Calculated properties

compound	space group	functional	result
CoLaN3	Cmmm, #65	DFT-r2SCAN	net spin moment 0.00 μB/atom
LaCr6S8	R-3	DFT-r2SCAN	La 5d projected DOS at the Fermi level (states/eV per La atom) 0.058; La 4f projected DOS at the Fermi level (states/eV per La atom) 0.024; Cr 3d projected DOS at the Fermi level (states/eV per Cr atom) 0.33; S 3p projected DOS at the Fermi level (states/eV per S atom) 0.071